First-principles data

At the RPBE level, Bi at the Σ3 (112)[1-10] symmetric tilt grain boundary in fcc Cu (one solute atom per 0.63 nm²) (remark: the same calculation in r2SCAN missed its lab check) shows an energy change on moving the solute from a substitutional site in bulk Cu to the most stable segregation site of -0.59 eV. At the r²SCAN level, Bi at the Cu/TiN coincidence phase boundary with (111) planes facing each other and N-terminated TiN (solute in place of Cu, 0.8 Å away from the interface plane, areal density one solute per 0.66 nm², 4:3 cell matching, rotation angle 30°, TiN in-plane strains of -2.4% and -2.4%) (remark: not checked against measurements; an idealized interface, with no sites tried inside the TiN) shows a segregation energy relative to a substitutional site in bulk Cu (negative = favorable segregation) of 0.77 eV.